Simulation summary

1. α-SrSiO3 (space group C2/c), -1% biaxial strain in the (010) plane: r2SCAN longest Si bond length in the first coordination shell 1.672 Å, perpendicular strain ε$_⊥$ along the (010) normal 0.983 %
2. HfNb$_2$Pd$_{15}$Si$_3$ (space group #65): r2SCAN longest Si bond length in the first coordination shell 2.455 Å